Computed values

Al2 As3 Ga2 Sb1 (space group No. 42), under 1 GPa / DFT (PBEsol) / distance from aluminum to the furthest atom in its first coordination sphere 2.615 angstrom / volume change -1.458 %
C2 Co1 Fe1 (space group No. 26), in the FeCoB2 lattice / DFT (PBE) / computed energy band gap 0.00 eV
rubidium nickel fluoride (RbNiF3) (space group No. 194) / PBEsol+U / magnetic moment 0.40 μB per atom [measured: RbNiF3 (6H, P63/mmc): saturation moment per atom 0.152 μB]
Mo1 S2 Se2 Ta1, ultrathin sheet / r2SCAN meta-GGA / D(E) averaged from about 0.2 eV below to about 0.2 eV above EF 0.372 states/eV per atom
tin monoxide (SnO) (space group No. 31), +1.2% biaxial strain parallel to (010) / optB86b-vdW / min. optical phonon freq. at Γ (imag. as negative) 97.13 cm^-1
Mo1 Te8 W3 (space group No. 25) / MACE-MPA-0+D3(BJ) (machine-learned potential) / formation energy -0.14 eV atom⁻¹
Cd3SeTe2 (space group C2), +3% biaxial strain in the (001) plane, other dimensions held / DFT (PBEsol) / mean nearest-neighbor separation 2.804 angstrom / shortest center-to-vertex distance in the Te coordination polyhedron 2.865 angstrom / distance from tellurium to the furthest atom in its first coordination sphere 2.885 angstrom
NiAs-type titanium arsenide, +1.6% biaxial strain parallel to (0001) / r2SCAN meta-GGA / min. optical phonon freq. at Γ (imag. as negative) 188.6 cm^-1
Hf1 O6 Sr2 Ti1 (space group No. 38) / DFT (PBE) (remark: doubtful) / directional harmonic mean hole mass ⟨1/mh*⟩⁻¹ 1.393 m_0
Ag1 Co2 Ni1 (space group No. 160) / DFT (PBEsol) / D(E) averaged from about 0.2 eV below to about 0.2 eV above EF 0.940 states/eV per atom / average vF 3.184 10⁵ m/s / spin polarization ratio near the Fermi energy -65.07 % / maximum site-projected spin moment 1.699 Bohr magnetons / ħω_p (directional average) 5.997 eV / ħω_p,ab 6.265 eV
MgW (space group Cmmm), -3% biaxial strain in the (010) plane, other dimensions held / DFT (PBEsol) (remark: without LO-TO splitting) / highest-frequency Γ mode without LO–TO splitting 340 cm^-1
In2 N1 Sb1 (space group No. 160) / DFT (PBE) / computed energy band gap 0.00 eV